Relaxed structures from a DFT study of interstitial C near the interface of SiO2 on the polar faces of 4H-SiC (model 3)

They can include metastable forms and reference structures, such as a clean host or a free molecule. Learned potentials proposed many of the starting structures, and made any amorphous part.

A periodic cell (C92H8O62Si119, charge +1, net moment 1 μB), relaxed in r2SCAN:
281
Lattice="11.0972 0 0 -0.4268 11.089 0 -0.2774 0.1456 26.3739" pbc="T T T"
C 3.299 7.476 0.527
C 4.136 4.492 0.585
C 5.541 9.642 0.639
C 8.016 0.787 0.672
C 5.04 1.529 0.699
C 2.045 2.221 0.668
C 10.127 2.988 0.745
C 7.142 3.754 0.669
C 1.16 5.22 0.707
C 6.312 6.693 0.743
C 2.518 10.411 0.703
C 9.3 5.954 0.784
C 0.316 8.183 0.795
C 8.476 8.926 0.84
C 10.332 11.046 0.99
Si 2.878 5.738 1.23
Si 6.73 2.033 1.31
Si 3.766 2.777 1.259
Si 0.742 3.493 1.285
Si 8.845 4.241 1.327
Si 5.854 4.973 1.294
Si 8.011 7.161 1.349
Si 5.025 7.938 1.272
Si 2.046 8.658 1.283
Si 4.256 10.882 1.277
Si 9.61 1.348 1.436
Si -0.102 6.44 1.357
Si 7.175 10.17 1.372
Si 1.768 0.565 1.475
Si 10.136 9.284 1.562
C 2.886 5.729 3.146
C 6.727 2.02 3.201
C 3.731 2.76 3.163
C 0.757 3.483 3.184
C 8.851 4.231 3.218
C 5.858 4.972 3.184
C -0.098 6.448 3.239
C 8.011 7.2 3.232
C 5.012 7.937 3.172
C 2.047 8.676 3.19
C 7.163 10.156 3.241
C 4.181 10.883 3.18
C 1.595 0.524 3.279
C 9.69 1.29 3.287
C 10.154 9.384 3.373
Si 5.439 3.254 3.828
Si 2.46 4.002 3.812
Si 10.57 4.722 3.85
Si 7.569 5.467 3.845
Si 4.583 6.212 3.817
Si 1.614 6.945 3.841
Si 6.719 8.421 3.85
Si 3.746 9.162 3.838
Si 6.304 0.297 3.856
Si 3.344 1.04 3.851
Si 0.312 1.79 3.881
Si 8.413 2.528 3.889
Si 9.713 7.65 3.924
Si 0.773 9.871 3.917
Si 8.856 10.64 3.919
C 6.298 0.291 5.741
C 3.315 1.035 5.735
C 5.439 3.25 5.718
C 2.458 3.999 5.713
C 10.574 4.726 5.742
C 7.573 5.468 5.735
C 4.585 6.211 5.713
C 1.61 6.952 5.737
C 6.719 8.421 5.739
C 3.737 9.166 5.732
C 0.328 1.774 5.758
C 8.425 2.515 5.762
C 9.714 7.672 5.792
C 0.765 9.901 5.789
C 8.86 10.639 5.786
Si 1.609 0.545 6.4
Si 9.713 1.281 6.39
Si 6.715 2.018 6.368
Si 3.734 2.768 6.357
Si 0.759 3.504 6.379
Si 8.862 4.243 6.371
Si 5.86 4.979 6.353
Si 2.885 5.719 6.365
Si -0.091 6.451 6.393
Si 7.999 7.189 6.384
Si 5.01 7.929 6.367
Si 2.041 8.666 6.4
Si 10.144 9.404 6.416
Si 7.147 10.14 6.386
Si 4.164 10.886 6.372
C 6.715 2.014 8.238
C 3.727 2.764 8.237
C 8.87 4.247 8.243
C 5.858 4.981 8.233
C 1.601 0.547 8.287
C 9.717 1.277 8.258
C 0.759 3.505 8.264
C 2.879 5.719 8.254
C -0.089 6.466 8.277
C 8.007 7.197 8.258
C 5.005 7.928 8.252
C 2.031 8.669 8.286
C 10.146 9.413 8.299
C 7.151 10.135 8.262
C 4.155 10.887 8.251
Si 7.152 3.751 8.842
Si 10.987 0.052 8.934
Si 8.005 0.778 8.868
Si 4.997 1.531 8.873
Si 2.036 2.276 8.917
Si 10.145 3 8.881
Si 4.147 4.483 8.885
Si 1.179 5.231 8.915
Si 9.297 5.976 8.891
Si 6.301 6.708 8.875
Si 3.302 7.433 8.92
Si 0.328 8.189 8.948
Si 8.44 8.91 8.927
Si 5.437 9.652 8.886
Si 2.453 10.396 8.914
C 7.998 0.767 10.736
C 7.156 3.753 10.701
C 6.31 6.712 10.749
C 10.977 0.061 10.84
C 4.987 1.531 10.752
C 2.039 2.284 10.822
C 10.144 2.991 10.755
C 4.14 4.486 10.776
C 1.172 5.237 10.811
C 9.313 5.981 10.771
C 3.292 7.43 10.828
C 8.45 8.902 10.835
C 5.435 9.647 10.767
C 2.447 10.402 10.804
C 0.331 8.206 10.864
Si 6.715 2.019 11.286
Si 8.875 4.244 11.318
Si 5.867 4.983 11.313
Si 1.6 0.556 11.441
Si 9.662 1.29 11.432
Si 0.735 3.513 11.417
Si 8.017 7.157 11.445
Si 5.016 7.917 11.396
Si 7.148 10.135 11.391
Si 4.163 10.888 11.391
Si 3.754 2.777 11.469
Si 2.867 5.699 11.478
Si -0.09 6.476 11.47
Si 2.044 8.694 11.494
Si 10.143 9.435 11.521
C 6.709 2 13.094
C 8.9 4.256 13.139
C 5.849 4.989 13.127
C 1.599 0.591 13.321
C 0.704 3.52 13.294
C 5.021 7.885 13.268
C 7.132 10.112 13.263
C 4.18 10.885 13.268
C 9.607 1.302 13.355
C 3.785 2.785 13.444
C 2.861 5.679 13.436
C -0.067 6.49 13.387
C 8.02 7.113 13.371
C 2.074 8.725 13.427
C 10.147 9.463 13.483
Si 6.312 0.334 13.768
Si 0.233 1.798 13.848
Si 3.354 1.029 13.914
Si 8.277 2.655 13.866
Si 5.641 3.302 13.894
Si 10.509 4.762 13.893
Si 7.529 5.267 13.889
Si 4.628 6.143 13.87
Si 6.732 8.357 13.852
Si 2.384 3.918 14.045
Si 1.647 6.999 14.039
Si 9.71 7.686 14.024
Si 3.846 9.166 13.965
Si 8.769 10.666 14.004
Si 0.8 9.996 14.07
C 7.155 3.73 15.114
O 6.418 0.55 15.383
O 3.417 0.857 15.536
O 0.086 1.872 15.46
O 10.208 4.83 15.523
O 4.854 5.944 15.481
H 9.698 7.653 15.507
O 6.691 8.264 15.478
O 4.212 9.156 15.596
O 8.44 10.692 15.637
O 2.047 3.642 15.678
O 1.778 7.201 15.674
O 1.011 10.248 15.715
H 7.16 3.724 16.199
Si 7.085 11.113 16.449
Si 1.012 2.652 16.527
Si 5.532 8.76 16.5
Si 2.398 0.174 16.59
Si 10.514 4.888 17.108
Si 4.705 6.056 17.078
Si 1.869 6.759 17.229
O 1.703 1.448 17.341
O 6.283 9.964 17.288
O 7.862 1.235 17.44
O 0.008 3.438 17.523
O 0.584 5.889 17.506
O 3.172 5.858 17.49
O 5.184 7.55 17.512
O 5.525 4.892 17.817
O 2.74 10.54 17.797
O 9.325 5.496 18.032
O 1.852 7.862 18.413
Si 7.579 1.686 18.94
O 7.048 3.207 19.029
Si 5.741 4.138 19.226
Si 9.646 6.289 19.437
O 10.53 7.666 19.416
Si 2.6 10.551 19.408
O 6.506 0.709 19.684
O 8.983 1.59 19.739
O 4.482 3.211 19.653
Si 0.93 8.239 19.704
O 1.178 9.849 19.826
O 3.857 9.647 19.904
O 3.087 0.957 20.046
O 8.203 6.708 20.007
O 10.432 5.204 20.369
O 6.009 5.25 20.369
O 5.919 7.918 20.455
Si 3.859 2.194 20.757
Si 6.797 6.602 20.774
Si 4.81 8.958 21.006
O 1.378 7.651 21.163
Si 6.281 0.619 21.298
Si 9.054 1.673 21.34
O 5.029 1.558 21.691
O 2.908 3.034 21.755
O 9.458 3.152 21.79
Si 10.355 4.485 21.808
O 5.597 10.176 21.756
O 10.129 0.626 21.913
O 7.617 1.239 21.979
O 2.824 5.697 22.015
O 3.863 8.118 22.001
Si 2.516 7.273 22.245
O 0.699 4.173 22.447
O 7.125 6.499 22.365
Si 2.303 4.276 22.581
O 9.587 5.479 22.8
Si 8.237 6.036 23.428
O 9.137 9.616 23.371
Si 9.74 11.121 23.395
O 0.669 0.226 23.762
O 2.119 7.568 23.833
O 2.72 4.246 24.162
O 8.778 7.271 24.308
Si 8.265 8.765 24.441
O 9.219 0.782 24.489
O 7.623 5.039 24.518
O 6.65 8.716 24.476
O 5.262 3.933 24.634
O 4.141 9.026 24.617
O 7.4 2.485 24.657
O 4.203 6.346 24.737
O 6.065 11.158 24.662
Si 3.293 7.683 24.991
Si 1.417 0.593 25.132
Si 3.955 4.769 25.078
Si 5.511 9.693 25.144
Si 7.742 1.006 25.166
Si 6.779 3.858 25.187
O 1.789 2.144 25.558
O 2.198 10.668 25.589
O 8.66 9.402 25.87
H 4.777 1.669 25.975
H 9.818 3.084 26.021
H 0.823 5.382 25.982
H 6.082 6.833 26.022
H 9.041 6.11 26.069
H -0.064 8.37 26.078
C 0.184 0.225 26.349

A periodic cell (C92H8O62Si119, charge +1, net moment 1 μB), relaxed in r2SCAN:
281
Lattice="11.0972 0 0 -0.4268 11.089 0 -0.2774 0.1456 26.3739" pbc="T T T"
C 4.114 4.5 0.598
C 3.254 7.486 0.573
C 0.021 0.076 0.741
C 8.02 0.797 0.66
C 5.012 1.528 0.685
C 1.954 2.19 0.744
C 10.118 3.025 0.715
C 7.121 3.769 0.666
C 1.151 5.223 0.725
C 6.305 6.714 0.749
C 0.272 8.203 0.724
C 5.5 9.649 0.664
C 9.287 5.976 0.778
C 8.511 8.983 0.809
C 2.38 10.41 0.814
Si 3.708 2.758 1.234
Si 9.748 1.285 1.272
Si 6.722 2.033 1.302
Si 0.715 3.496 1.328
Si 8.831 4.244 1.315
Si 5.84 4.985 1.3
Si 2.863 5.734 1.263
Si 8.017 7.208 1.346
Si 5.011 7.946 1.297
Si 4.183 10.889 1.272
Si -0.119 6.403 1.373
Si 2.077 8.67 1.396
Si 7.162 10.197 1.362
Si 10.185 9.522 1.452
Si 1.607 0.562 1.614
C 9.715 1.284 3.193
C 6.712 2.026 3.189
C 3.711 2.765 3.158
C 0.735 3.504 3.217
C 8.841 4.243 3.205
C 5.847 4.985 3.186
C 2.873 5.733 3.168
C -0.108 6.47 3.236
C 8.004 7.221 3.224
C 4.997 7.944 3.188
C 2.015 8.664 3.248
C 7.153 10.167 3.23
C 4.151 10.889 3.183
C 10.161 9.437 3.295
C 1.601 0.547 3.4
Si 6.287 0.304 3.844
Si 8.423 2.516 3.836
Si 5.425 3.26 3.819
Si 2.447 4.002 3.827
Si 7.562 5.478 3.838
Si 4.573 6.216 3.831
Si 6.711 8.437 3.849
Si 3.332 1.054 3.884
Si 0.297 1.799 3.906
Si 10.549 4.734 3.858
Si 1.601 6.937 3.875
Si 9.706 7.7 3.883
Si 3.738 9.173 3.859
Si 8.856 10.668 3.884
Si 0.753 9.9 3.954
C 6.287 0.297 5.733
C 8.424 2.516 5.73
C 5.43 3.26 5.714
C 2.45 4.004 5.726
C 10.56 4.745 5.746
C 7.565 5.479 5.728
C 4.574 6.219 5.722
C 6.708 8.432 5.737
C 3.724 9.176 5.747
C 3.316 1.048 5.765
C 0.308 1.791 5.78
C 1.598 6.954 5.757
C 9.708 7.699 5.764
C 0.749 9.905 5.815
C 8.854 10.653 5.765
Si 1.599 0.559 6.41
Si 9.7 1.291 6.389
Si 6.71 2.026 6.352
Si 3.73 2.777 6.371
Si 0.746 3.518 6.388
Si 8.85 4.247 6.36
Si 5.853 4.986 6.352
Si 2.876 5.723 6.378
Si -0.109 6.468 6.394
Si 7.994 7.203 6.372
Si 5.001 7.938 6.373
Si 2.028 8.672 6.415
Si 10.13 9.419 6.418
Si 7.141 10.152 6.376
Si 4.158 10.898 6.385
C 6.708 2.021 8.23
C 3.721 2.775 8.248
C 8.859 4.251 8.236
C 5.851 4.988 8.233
C 1.593 0.557 8.297
C 9.704 1.284 8.259
C 0.749 3.517 8.272
C 2.871 5.727 8.264
C -0.103 6.478 8.277
C 8.001 7.206 8.25
C 4.997 7.936 8.257
C 2.023 8.677 8.297
C 10.132 9.422 8.302
C 7.144 10.143 8.257
C 4.15 10.893 8.261
Si 7.143 3.756 8.84
Si 10.976 0.061 8.937
Si 7.995 0.785 8.868
Si 4.991 1.539 8.876
Si 2.028 2.286 8.924
Si 10.134 3.007 8.881
Si 4.141 4.492 8.893
Si 1.168 5.242 8.918
Si 9.286 5.982 8.887
Si 6.295 6.715 8.873
Si 3.295 7.441 8.928
Si 8.43 8.918 8.927
Si 5.432 9.66 8.89
Si 2.445 10.405 8.922
Si 0.317 8.199 8.952
C 7.989 0.773 10.737
C 7.148 3.758 10.7
C 6.304 6.718 10.748
C 10.969 0.068 10.844
C 4.981 1.538 10.756
C 2.031 2.292 10.829
C 10.135 2.996 10.757
C 4.132 4.492 10.782
C 1.162 5.245 10.814
C 9.304 5.986 10.769
C 3.285 7.436 10.834
C 8.441 8.908 10.836
C 5.429 9.653 10.771
C 2.441 10.409 10.812
C 0.322 8.213 10.868
Si 6.708 2.025 11.291
Si 8.866 4.25 11.318
Si 5.861 4.988 11.315
Si 1.593 0.563 11.447
Si 9.653 1.296 11.435
Si 0.726 3.519 11.42
Si 8.009 7.162 11.445
Si 5.009 7.922 11.399
Si 7.14 10.141 11.395
Si 4.157 10.894 11.397
Si 3.747 2.783 11.474
Si 2.859 5.705 11.482
Si -0.1 6.482 11.471
Si 2.036 8.701 11.499
Si 10.135 9.441 11.524
C 6.702 2.005 13.099
C 8.892 4.261 13.138
C 5.843 4.994 13.129
C 1.593 0.596 13.328
C 0.696 3.525 13.298
C 5.014 7.889 13.27
C 7.126 10.117 13.267
C 4.176 10.89 13.278
C 9.6 1.306 13.358
C 2.852 5.683 13.439
C -0.076 6.494 13.388
C 8.014 7.118 13.37
C 2.067 8.729 13.432
C 3.779 2.789 13.452
C 10.141 9.467 13.485
Si 6.309 0.34 13.778
Si 3.348 1.032 13.924
Si 0.226 1.802 13.851
Si 8.27 2.661 13.868
Si 5.634 3.308 13.898
Si 10.5 4.766 13.893
Si 7.523 5.273 13.89
Si 4.62 6.147 13.87
Si 6.726 8.36 13.854
Si 2.375 3.922 14.049
Si 1.638 7.003 14.039
Si 9.702 7.69 14.025
Si 3.84 9.169 13.971
Si 8.764 10.668 14.007
Si 0.794 10 14.076
C 7.15 3.736 15.117
O 6.426 0.558 15.394
O 3.412 0.853 15.546
O 0.08 1.873 15.464
O 10.197 4.831 15.523
O 4.841 5.946 15.482
H 9.689 7.657 15.508
O 6.686 8.26 15.48
O 4.207 9.152 15.603
O 8.441 10.684 15.64
O 2.038 3.644 15.682
O 1.763 7.201 15.675
O 1.004 10.249 15.721
H 7.156 3.73 16.202
Si 1.004 2.653 16.531
Si 5.529 8.753 16.503
Si 7.09 11.107 16.458
Si 2.39 0.173 16.6
Si 10.501 4.886 17.108
Si 4.693 6.051 17.078
Si 1.853 6.757 17.228
O 1.696 1.451 17.347
O 6.28 9.958 17.29
O 7.889 1.213 17.46
O -0.004 3.437 17.524
O 0.569 5.888 17.508
O 3.159 5.863 17.493
O 5.185 7.54 17.516
O 5.5 4.87 17.807
O 2.721 10.535 17.815
O 9.308 5.49 18.032
O 1.831 7.862 18.411
Si 7.589 1.676 18.955
O 7.025 3.186 19.02
Si 5.714 4.111 19.213
Si 9.628 6.272 19.443
O 10.511 7.651 19.432
Si 2.582 10.534 19.427
O 4.456 3.185 19.646
O 6.526 0.684 19.691
Si 0.914 8.221 19.709
O 8.988 1.621 19.772
O 1.161 9.829 19.847
O 3.836 9.622 19.923
O 8.185 6.68 20.024
O 3.066 0.938 20.07
O 5.976 5.226 20.354
O 10.424 5.177 20.359
O 5.895 7.887 20.492
Si 3.846 2.178 20.769
Si 6.772 6.564 20.781
Si 4.792 8.942 21.03
O 1.377 7.61 21.156
Si 6.279 0.605 21.302
Si 9.046 1.699 21.374
O 5.029 1.546 21.684
O 2.913 3.027 21.776
O 9.416 3.188 21.837
Si 10.354 4.496 21.817
O 5.588 10.162 21.763
O 10.122 0.661 21.982
O 7.607 1.235 21.988
O 3.843 8.117 22.044
O 2.823 5.679 22.08
Si 2.5 7.256 22.26
O 7.097 6.414 22.371
O 0.692 4.158 22.453
Si 2.295 4.247 22.621
O 9.636 5.559 22.785
O 8.764 9.634 23.257
Si 8.244 6.004 23.418
Si 9.502 11.071 23.42
O 2.044 7.572 23.835
O -0.118 11.066 24.081
O 2.688 4.205 24.215
O 8.673 7.281 24.304
Si 8.063 8.742 24.407
O 9.032 0.813 24.471
O 7.739 4.944 24.503
O 6.458 8.637 24.52
O 5.262 4.099 24.606
O 7.174 2.449 24.651
O 3.961 9.116 24.679
O 5.949 11.123 24.662
O 4.108 6.401 24.765
H 0.22 8.013 24.848
Si 3.193 7.722 25.025
Si 3.913 4.815 25.102
Si 7.592 1.004 25.177
Si 6.75 3.883 25.185
Si 5.384 9.689 25.179
Si 0.796 0.395 25.548
O 1.381 1.948 25.703
C 0.005 8.543 25.769
O 8.553 9.412 25.798
O 1.718 10.515 25.777
H 4.742 1.662 25.96
H 9.869 3.189 25.99
H 0.818 5.351 26
H 6.052 6.858 26.029
H 9.04 6.131 26.063

A periodic cell (C92H8O62Si119, charge +1, net moment 1 μB), relaxed in r2SCAN:
281
Lattice="11.0972 0 0 -0.4268 11.089 0 -0.2774 0.1456 26.3739" pbc="T T T"
C 8.036 0.78 0.646
C 4.145 4.519 0.605
C 3.252 7.495 0.584
C 5.039 1.542 0.704
C 2.048 2.233 0.708
C 10.151 2.993 0.708
C 7.146 3.762 0.663
C 1.172 5.201 0.732
C 5.508 9.652 0.677
C -0.405 11.08 0.716
C 9.299 5.951 0.77
C 6.319 6.715 0.756
C 0.277 8.165 0.752
C 8.536 8.955 0.804
C 2.418 10.446 0.787
Si 9.769 1.246 1.24
Si 6.75 2.029 1.302
Si 3.771 2.796 1.29
Si 8.857 4.223 1.309
Si 5.867 4.987 1.302
Si 2.877 5.739 1.27
Si 8.034 7.185 1.348
Si 5.018 7.946 1.303
Si 4.203 10.906 1.284
Si 0.723 3.491 1.354
Si -0.107 6.405 1.359
Si 2.069 8.699 1.392
Si 7.181 10.185 1.356
Si 1.597 0.571 1.522
Si 10.194 9.476 1.526
C 9.743 1.267 3.173
C 6.742 2.021 3.19
C 3.752 2.775 3.19
C 0.762 3.497 3.226
C 8.868 4.233 3.202
C 5.873 4.981 3.19
C 2.893 5.735 3.174
C -0.089 6.461 3.233
C 8.027 7.212 3.226
C 5.015 7.942 3.192
C 2.037 8.677 3.246
C 7.176 10.159 3.226
C 4.173 10.892 3.187
C 1.619 0.553 3.34
C 10.176 9.423 3.337
Si 6.309 0.301 3.844
Si 8.453 2.505 3.829
Si 5.46 3.259 3.835
Si 2.475 4.005 3.837
Si 7.587 5.469 3.839
Si 4.596 6.214 3.834
Si 6.732 8.43 3.849
Si 3.345 1.055 3.871
Si 0.322 1.787 3.893
Si 10.573 4.733 3.861
Si 1.619 6.942 3.869
Si 9.728 7.681 3.898
Si 3.758 9.175 3.861
Si 0.781 9.912 3.947
Si 8.872 10.665 3.891
C 6.308 0.294 5.732
C 8.45 2.511 5.725
C 5.458 3.257 5.724
C 2.471 4.004 5.731
C 10.583 4.741 5.747
C 7.589 5.475 5.73
C 4.596 6.217 5.725
C 6.731 8.428 5.737
C 3.746 9.174 5.747
C 3.332 1.047 5.756
C 0.33 1.786 5.771
C 1.618 6.956 5.754
C 9.729 7.691 5.774
C 0.772 9.91 5.81
C 8.873 10.652 5.768
Si 1.62 0.559 6.41
Si 9.723 1.288 6.389
Si 6.736 2.022 6.354
Si 3.752 2.775 6.37
Si 0.767 3.513 6.386
Si 8.873 4.242 6.359
Si 5.877 4.985 6.356
Si 2.897 5.724 6.379
Si -0.085 6.464 6.396
Si 8.014 7.198 6.376
Si 5.022 7.936 6.374
Si 2.049 8.674 6.413
Si 10.152 9.418 6.416
Si 7.16 10.15 6.378
Si 4.177 10.898 6.381
C 6.731 2.019 8.23
C 3.742 2.773 8.247
C 8.88 4.249 8.236
C 5.871 4.988 8.236
C 1.613 0.557 8.296
C 9.725 1.282 8.258
C 0.769 3.514 8.27
C 2.89 5.727 8.264
C -0.082 6.476 8.279
C 8.02 7.204 8.252
C 5.017 7.936 8.257
C 2.042 8.677 8.295
C 10.153 9.421 8.3
C 7.163 10.142 8.258
C 4.169 10.894 8.258
Si 7.164 3.754 8.84
Si 10.997 0.06 8.937
Si 8.017 0.784 8.869
Si 5.012 1.538 8.875
Si 2.049 2.285 8.924
Si 10.154 3.005 8.881
Si 4.16 4.491 8.892
Si 1.188 5.24 8.918
Si 9.306 5.98 8.887
Si 6.314 6.714 8.875
Si 3.313 7.441 8.927
Si 8.45 8.917 8.926
Si 5.451 9.66 8.889
Si 2.465 10.405 8.921
Si 0.337 8.198 8.951
C 8.008 0.773 10.737
C 7.166 3.758 10.7
C 6.322 6.719 10.749
C -0.109 0.068 10.843
C 4.999 1.538 10.755
C 2.05 2.292 10.828
C 10.153 2.996 10.756
C 4.15 4.493 10.782
C 1.181 5.245 10.813
C 9.322 5.986 10.768
C 3.303 7.437 10.832
C 8.46 8.908 10.835
C 5.447 9.654 10.769
C 2.459 10.41 10.811
C 0.341 8.213 10.867
Si 6.727 2.025 11.29
Si 8.884 4.249 11.318
Si 5.879 4.989 11.315
Si 1.611 0.564 11.446
Si 9.671 1.296 11.434
Si 0.744 3.519 11.419
Si 8.028 7.163 11.444
Si 5.027 7.924 11.397
Si 7.159 10.141 11.394
Si 4.175 10.895 11.396
Si 3.765 2.783 11.474
Si 2.876 5.706 11.48
Si -0.082 6.482 11.47
Si 2.054 8.702 11.498
Si 10.154 9.441 11.523
C 6.719 2.006 13.098
C 8.908 4.262 13.137
C 5.859 4.995 13.129
C 1.61 0.597 13.326
C 0.713 3.527 13.296
C 5.031 7.892 13.268
C 7.143 10.117 13.265
C 4.192 10.892 13.276
C 9.617 1.307 13.357
C 2.867 5.686 13.437
C -0.059 6.495 13.387
C 8.031 7.119 13.37
C 2.084 8.731 13.431
C 3.795 2.791 13.451
C 10.158 9.468 13.483
Si 6.325 0.34 13.775
Si 0.243 1.804 13.85
Si 3.364 1.034 13.923
Si 8.287 2.662 13.867
Si 5.651 3.309 13.898
Si 10.516 4.768 13.891
Si 7.539 5.274 13.89
Si 4.634 6.15 13.866
Si 6.742 8.361 13.853
Si 2.392 3.924 14.048
Si 1.653 7.005 14.04
Si 9.719 7.691 14.024
Si 3.857 9.171 13.969
Si 8.781 10.669 14.005
Si 0.81 10.002 14.074
C 7.167 3.737 15.116
O 6.439 0.556 15.39
O 3.426 0.855 15.546
O 0.093 1.879 15.462
O 10.209 4.835 15.52
O 4.847 5.956 15.477
H 9.707 7.659 15.507
O 6.702 8.262 15.478
O 4.223 9.155 15.602
O 8.456 10.685 15.638
O 2.052 3.65 15.681
O 1.773 7.208 15.676
O 1.015 10.254 15.719
H 7.172 3.732 16.201
Si 1.016 2.661 16.53
Si 5.545 8.756 16.502
Si 7.105 11.109 16.453
Si 2.4 0.179 16.599
Si 10.507 4.893 17.106
Si 4.699 6.059 17.073
Si 1.858 6.767 17.231
O 1.708 1.458 17.344
O 6.298 9.96 17.289
O 7.9 1.221 17.449
O 0.006 3.444 17.522
O 0.573 5.896 17.506
O 3.166 5.876 17.494
O 5.199 7.544 17.516
O 5.504 4.869 17.786
O 2.726 10.539 17.815
O 9.309 5.501 18.02
O 1.829 7.865 18.42
Si 7.593 1.686 18.941
O 7.026 3.195 19.006
Si 5.71 4.112 19.193
Si 9.622 6.278 19.436
O 10.504 7.658 19.432
Si 2.577 10.544 19.426
O 4.454 3.181 19.616
O 6.533 0.691 19.678
Si 0.907 8.232 19.712
O 8.992 1.643 19.756
O 1.153 9.841 19.839
O 3.833 9.634 19.925
O 8.176 6.678 20.02
O 3.056 0.949 20.067
O 5.96 5.23 20.333
O 10.424 5.177 20.339
O 5.88 7.887 20.507
Si 3.843 2.191 20.754
Si 6.759 6.56 20.773
Si 4.785 8.956 21.037
O 1.361 7.638 21.169
Si 6.28 0.619 21.288
Si 9.047 1.711 21.358
O 5.028 1.559 21.666
O 2.927 3.062 21.756
O 9.445 3.186 21.836
Si 10.369 4.505 21.802
O 5.595 10.177 21.755
O 10.099 0.639 21.947
O 7.603 1.262 21.973
O 2.829 5.716 22.067
O 3.826 8.157 22.061
Si 2.487 7.286 22.273
O 0.708 4.188 22.441
O 7.08 6.384 22.362
Si 2.311 4.279 22.606
O 9.638 5.572 22.755
O 8.65 9.613 23.218
Si 8.24 5.981 23.396
Si 9.448 11.025 23.364
O 2.032 7.584 23.854
O -0.175 10.881 24.004
O 2.711 4.246 24.195
O 8.643 7.258 24.29
O 9.025 0.776 24.448
Si 8.03 8.714 24.401
O 7.772 4.905 24.482
O 7.167 2.432 24.646
O 5.282 4.117 24.608
O 6.439 8.62 24.579
O 3.945 9.127 24.695
O 5.944 11.111 24.66
O 4.118 6.418 24.777
Si 3.185 7.726 25.035
H -0.173 7.981 24.974
Si 3.929 4.827 25.102
Si 7.592 0.989 25.163
Si 6.766 3.873 25.181
Si 5.366 9.694 25.199
Si 0.157 10.553 25.533
O 1.807 10.67 25.742
O 1.607 2.201 25.771
C -0.072 8.704 25.783
O 8.609 9.352 25.794
H 4.736 1.692 25.979
H 9.921 3.173 25.984
H 0.844 5.323 26.007
H 6.064 6.856 26.036
H 9.044 6.111 26.055
